First-principles data

## amorphous InGaO_x (In/Ga = 1/5), Ga atom (with a share of the trapped electrons; neighbours O at 1.89, 1.91 and 1.94 Å; nearest metal Ga at 2.47 Å; 2.8 Å from the defect) at interstitial H (charge -1; as a hydroxyl; nearest metals Ga at 2.6 Å, In at 2.7 Å, Ga at 2.8 Å, Ga at 3.1 Å and Ga at 3.2 Å)
LAK ΔSCF on r2SCAN geometries results
remark: not checked against measurements; a learned potential made the glass; metals trap two of the electrons, and in HSE06 such forms are almost never as stable as charge +1; includes a lasting rearrangement of the glass; without the cell's charged background, about 0.2 eV higher per unit of positive charge
ΔBE(Ga 2p) relative to the Ga mean in the defect-free film: -0.28 eV

## Al0.25Ga0.75N coherently grown on (0001)-oriented GaN, Ga atom (bonded to 3 N at 1.95 to 2.00 Å; 1.9 Å from the defect's centre; 0.9 Å into the GaN from the interface at the Ga face (0001) of GaN) at an N vacancy (charge 0; spin moment 1 μB; 1.6 Å into the GaN from the interface at the Ga face (0001) of GaN) in a stack
r2SCAN ΔSCF on HSE06 geometries results
remark: atoms' shifts narrowly missed their lab check; one small model of the interface; the alloy is an ordered stand-in; the mean of any spin-split line
Ga 2p BE shift vs. the same atom without the defect: -0.25 eV

## amorphous InGaO_x (In/Ga = 1/2), Ga atom (with a share of the trapped electrons; neighbours O at 1.83, 1.84 and 1.92 Å; nearest metal In at 2.54 Å; 3.7 Å from the defect) at interstitial H (charge -1; as a hydroxyl; nearest metals Ga at 2.4 Å, Ga at 2.4 Å, Ga at 2.5 Å, In at 2.6 Å and Ga at 3.1 Å)
HSE06 ΔSCF on r2SCAN geometries results
remark: not checked against measurements; a learned potential made the glass; metals trap two of the electrons, and in HSE06 such forms are almost never as stable as charge +1; includes a lasting rearrangement of the glass; without the cell's charged background, about 0.2 eV higher per unit of positive charge
ΔBE(Ga 2p) relative to the Ga mean in the defect-free film: -0.65 eV

## amorphous GaZnO_x (Ga/Zn = 5/1), Ga atom (neighbours O at 1.91, 1.95, 1.97, 1.97, 1.99 and 2.32 Å; nearest metal Ga at 2.80 Å; 2.36 Å from the defect) at interstitial H (charge +1; as a hydroxyl; nearest metals Ga at 2.3 Å, Ga at 2.4 Å, Ga at 2.7 Å, Ga at 2.9 Å and Ga at 3.1 Å)
r2SCAN ΔSCF results
remark: not checked against measurements; a learned potential made the glass; without the cell's charged background, about 0.2 eV higher per unit of positive charge
ΔBE(Ga 2p) relative to the Ga mean in the defect-free film: 0.05 eV

## amorphous oxide with a metal composition of In:Ga:Zn = 10:1:1, Ga atom (with a share of the trapped electrons; neighbours O at 1.85, 1.87 and 1.96 Å; nearest metal In at 2.70 Å; 1.87 Å from the defect) at an O vacancy holding one H (charge -1; as H on metal; the missing O was bonded to 3 In and 1 Ga; nearest metals In at 1.8 Å, Ga at 1.9 Å, In at 2.4 Å, In at 2.8 Å and In at 3.4 Å)
LAK ΔSCF on r2SCAN geometries results
remark: not checked against measurements; a learned potential made the glass; it may ionize in a larger cell; metals trap two of the electrons, and in HSE06 such forms are almost never as stable as charge +1; without the cell's charged background, about 0.2 eV higher per unit of positive charge
ΔBE(Ga 2p) relative to the Ga mean in the defect-free film: -0.58 eV

## amorphous oxide with a metal composition of In:Ga:Zn = 2:3:1, Ga atom (neighbours O at 1.81, 1.84, 1.87 and 1.89 Å; nearest metal Ga at 2.92 Å; 2.33 Å from the defect) at an O vacancy (charge +2; the missing O was bonded to 1 In, 2 Ga and 1 Zn; nearest metals Zn at 2.2 Å, Ga at 2.3 Å, Ga at 2.3 Å, In at 2.5 Å and Ga at 3.3 Å)
HSE06 ΔSCF on r2SCAN geometries results
remark: not checked against measurements; a learned potential made the glass; includes a lasting rearrangement of the glass; without the cell's charged background, about 0.2 eV higher per unit of positive charge
ΔBE(Ga 2p) relative to the Ga mean in the defect-free film: 0.88 eV

## a-HfO2 on a-InGaZnO4, Ga atom (bonded to 4 O at 1.82 to 1.92 Å; 3.4 Å from the defect's centre; 4.1 Å into the amorphous InGaZnO4 from the interface) at an O vacancy (charge +2; 2.4 Å into the amorphous InGaZnO4 from the interface) in a stack
r2SCAN ΔSCF on HSE06 geometries results
remark: atoms' shifts narrowly missed their lab check; one small model of the interface; includes a wider rearrangement of the stack; atoms move off their sites
Ga 2p BE shift vs. the same atom without the defect: 0.54 eV

## amorphous InGaO_x (In/Ga = 1/1), Ga atom (neighbours O at 1.86, 1.87 and 1.90 Å; H at 1.61 Å; nearest metal Ga at 3.18 Å; 1.61 Å from the defect) at an O vacancy holding one H (charge +1; as H on metal; the missing O was bonded to 3 In and 1 Ga; nearest metals Ga at 1.9 Å, In at 2.3 Å, In at 2.6 Å, In at 2.7 Å and Ga at 3.6 Å)
r2SCAN ΔSCF results
remark: not checked against measurements; a learned potential made the glass; without the cell's charged background, about 0.2 eV higher per unit of positive charge
ΔBE(Ga 2p) relative to the Ga mean in the defect-free film: 0.82 eV

## amorphous GaZnO_x (Ga/Zn = 1/2), Ga atom (neighbours O at 1.89, 1.96, 1.98 and 2.08 Å; H at 1.63 Å; nearest metal Ga at 2.96 Å; 1.63 Å from the defect) at an O vacancy with one H 3.9 Å away (charge -1; as H on metal; the missing O was bonded to 1 Ga and 3 Zn; the metals nearest to the vacant site are Zn at 1.5 Å, Zn at 1.6 Å, Zn at 1.8 Å, Zn at 2.0 Å and Zn at 3.3 Å)
r2SCAN ΔSCF results
remark: not checked against measurements; a learned potential made the glass; metals trap two of the electrons, and in HSE06 such forms are almost never as stable as charge +1; without the cell's charged background, about 0.2 eV higher per unit of positive charge
ΔBE(Ga 2p) relative to the Ga mean in the defect-free film: 0.02 eV

## amorphous GaZnO_x (Ga/Zn = 1/1), Ga atom (neighbours O at 1.81, 1.89 and 1.90 Å; H at 1.62 Å; nearest metal Zn at 3.05 Å; 1.62 Å from the defect) at an O vacancy holding one H (charge +1; as H on metal; the missing O was bonded to 2 Ga and 1 Zn; nearest metals Ga at 1.8 Å, Zn at 2.1 Å, Ga at 2.8 Å, Zn at 2.9 Å and Ga at 3.2 Å)
LAK ΔSCF on r2SCAN geometries results
remark: not checked against measurements; a learned potential made the glass; without the cell's charged background, about 0.2 eV higher per unit of positive charge
ΔBE(Ga 2p) relative to the Ga mean in the defect-free film: 0.40 eV

## amorphous InGaO_x (In/Ga = 2/1), Ga atom (neighbours O at 1.90, 1.97, 2.00, 2.00, 2.03 and 2.03 Å; nearest metal In at 2.87 Å), pristine structure from quench run 3
LAK ΔSCF on r2SCAN geometries results
remark: not checked against measurements; a learned potential made the glass
ΔBE(Ga 2p) relative to the Ga mean in the defect-free film: -0.67 eV

## amorphous oxide with a metal composition of In:Ga:Zn = 2:1:1, Ga atom (with a share of the trapped electrons; neighbours O at 1.89, 1.94 and 2.01 Å; nearest metal Zn at 2.47 Å; 1.8 Å from the defect) at an O vacancy holding one H (charge -1; as H on metal; the missing O was bonded to 1 In, 1 Ga and 1 Zn; nearest metals Zn at 1.5 Å, Ga at 1.8 Å, In at 2.0 Å, Ga at 2.7 Å and Zn at 3.5 Å)
HSE06 ΔSCF on r2SCAN geometries results
remark: not checked against measurements; a learned potential made the glass; the structure isn't a minimum in HSE06; it may ionize in a larger cell; metals trap two of the electrons, and in HSE06 such forms are almost never as stable as charge +1; without the cell's charged background, about 0.2 eV higher per unit of positive charge
ΔBE(Ga 2p) relative to the Ga mean in the defect-free film: -0.42 eV

## amorphous oxide with a metal composition of In:Ga:Zn = 1:1:2, Ga atom (neighbours O at 1.83, 1.84 and 1.85 Å; H at 1.63 Å; nearest metal Ga at 3.07 Å; 1.63 Å from the defect) at an O vacancy holding one H (charge +1; as H on metal; the missing O was bonded to 1 In, 1 Ga and 2 Zn; nearest metals Ga at 1.8 Å, Zn at 2.2 Å, In at 2.5 Å, Zn at 2.9 Å and Ga at 3.2 Å)
r2SCAN ΔSCF results
remark: not checked against measurements; a learned potential made the glass; without the cell's charged background, about 0.2 eV higher per unit of positive charge
ΔBE(Ga 2p) relative to the Ga mean in the defect-free film: 0.20 eV

## amorphous In-Ga-Zn oxide (In:Ga:Zn = 1:2:1), Ga atom (neighbours O at 1.86, 1.90 and 1.93 Å; H at 1.54 Å; nearest metal Ga at 3.21 Å; 1.54 Å from the defect) at interstitial H (charge -1; as H on metal; nearest metals Ga at 1.5 Å, Ga at 2.6 Å, Ga at 2.8 Å, Ga at 3.4 Å and Zn at 3.4 Å)
HSE06 ΔSCF on r2SCAN geometries results
remark: not checked against measurements; a learned potential made the glass; usually not the lowest form at this charge; includes a lasting rearrangement of the glass; without the cell's charged background, about 0.2 eV higher per unit of positive charge
ΔBE(Ga 2p) relative to the Ga mean in the defect-free film: -0.14 eV

## amorphous Ga-Zn oxide (Ga:Zn = 2:1), Ga atom (neighbours O at 1.86, 1.88 and 1.94 Å; H at 1.56 Å; nearest metal Ga at 3.13 Å; 1.56 Å from the defect) at an O vacancy holding one H (charge -1; as H on metal; the missing O was bonded to 3 Ga; nearest metals Ga at 1.5 Å, Ga at 1.7 Å, Ga at 2.1 Å, Zn at 3.6 Å and Ga at 3.6 Å)
HSE06 ΔSCF on r2SCAN geometries results
remark: not checked against measurements; a learned potential made the glass; metals trap two of the electrons; without the cell's charged background, about 0.2 eV higher per unit of positive charge
ΔBE(Ga 2p) relative to the Ga mean in the defect-free film: -0.21 eV

## SiO2 on polar GaN surfaces, Ga atom (bonded to 3 N at 1.91 to 1.93 Å and 1 Cl at 2.46 Å; bonded to the added Cl; 0.8 Å into the GaN from the interface at the Ga face (0001) of GaN) at a Ga dangling bond (backed by three N) with added Cl (charge 0; 0.1 Å into the amorphous SiO2 from the interface at the Ga face (0001) of GaN) in a stack
HSE06 ΔSCF results
remark: atoms' shifts narrowly missed their lab check; one small model of the interface
Ga 2p BE shift vs. the same atom without the defect: 1.29 eV

## amorphous oxide with a metal composition of In:Ga:Zn = 3:2:1, Ga atom (with a share of the trapped electrons; neighbours O at 1.90, 1.92 and 1.98 Å; nearest metal In at 2.69 Å; 2.34 Å from the defect) at interstitial H (charge -1; as a hydroxyl; nearest metals Ga at 2.3 Å, In at 2.5 Å, Ga at 2.5 Å, In at 2.6 Å and In at 2.9 Å)
LAK ΔSCF on r2SCAN geometries results
remark: not checked against measurements; a learned potential made the glass; metals trap two of the electrons, and in HSE06 such forms are almost never as stable as charge +1; includes a lasting rearrangement of the glass; without the cell's charged background, about 0.2 eV higher per unit of positive charge
ΔBE(Ga 2p) relative to the Ga mean in the defect-free film: -0.43 eV

## amorphous oxide with a metal composition of In:Ga:Zn = 1:3:6, Ga atom (with a share of the trapped electrons; neighbours O at 1.88, 1.92 and 1.93 Å; nearest metal Zn at 2.51 Å; 1.66 Å from the defect) at an O vacancy holding one H (charge -1; as H on metal; the missing O was bonded to 1 In, 1 Ga and 2 Zn; nearest metals Zn at 1.5 Å, Ga at 1.7 Å, Zn at 2.0 Å, In at 2.6 Å and Ga at 3.5 Å)
HSE06 ΔSCF on r2SCAN geometries results
remark: not checked against measurements; a learned potential made the glass; metals trap two of the electrons, and in HSE06 such forms are almost never as stable as charge +1; without the cell's charged background, about 0.2 eV higher per unit of positive charge
ΔBE(Ga 2p) relative to the Ga mean in the defect-free film: -0.48 eV

## GaP, phosphorus-site vacancy, charge +3, atom: Ga with 3 P at 2.29 Å, 2.9 Å from the defect
PBEsol ΔSCF on r2SCAN geometries results
remark: such values missed their lab check, which had only other elements; one k-point can split like atoms by about 0.3 eV; less sure, as charge may have moved towards the hole
Ga 2p XPS chemical shift relative to the defect-free host: 1.31 eV

## amorphous oxide with a metal composition of In:Ga:Zn = 1:4:1, Ga atom (neighbours O at 1.81, 1.84 and 1.91 Å; H at 1.56 Å; nearest metal In at 3.19 Å; 1.56 Å from the defect) at an O vacancy holding two H (charge 0; as two H on metals; the missing O was bonded to 3 Ga; nearest metals Ga at 2.1 Å, Ga at 2.3 Å, Ga at 2.9 Å, Zn at 3.0 Å and Ga at 3.2 Å)
r2SCAN ΔSCF results
remark: not checked against measurements; a learned potential made the glass; includes a lasting rearrangement of the glass
ΔBE(Ga 2p) relative to the Ga mean in the defect-free film: 0.00 eV

## monoclinic Ga2O3, chromium atom occupying a gallium lattice site, charge +3, on the Ga site with 4 O at 1.84 to 1.87 Å, atom: Ga with 4 O at 1.81 to 1.98 Å, 3.1 Å from the defect
HSE06 ΔSCF on r2SCAN geometries results
remark: such values missed their lab check, which had only other elements
gallium 2p core-electron binding energy minus its value at the same site in the defect-free lattice: 1.41 eV
Ga 2p core-level shift with respect to the site-averaged pristine bulk value: 1.46 eV

## argutite (GeO2), gallium atom occupying a germanium lattice site next to an antimony atom occupying a germanium lattice site, charge 0, atom: Ga with 6 O at 1.90 to 1.97 Å, part of the defect
HSE06 ΔSCF on r2SCAN geometries results
remark: such values missed their lab check, which had only other elements
ΔEB(Ga 2p) relative to Ga_Ge (q = -1): 0.43 eV

## GaN, phosphorus atom occupying a nitrogen lattice site next to a sulfur atom occupying a nitrogen lattice site, charge +1, atom: Ga with 2 N at 1.89 Å, 1 P at 2.18 Å and 1 S at 2.25 Å, 2.2 Å from the defect
HSE06 ΔSCF on r2SCAN geometries results
remark: such values missed their lab check, which had only other elements
Ga 2p XPS chemical shift relative to the defect-free host: 0.56 eV

## rutile TiO2 [P42/mnm], gallium atom occupying a titanium lattice site next to a gallium atom occupying a titanium lattice site, charge -2, atom: Ga with 6 O at 1.95 to 1.99 Å, part of the defect
PBEsol ΔSCF on r2SCAN geometries results
remark: such values missed their lab check, which had only other elements
ΔEB(Ga 2p) relative to Ga_Ti (q = -1): -0.03 eV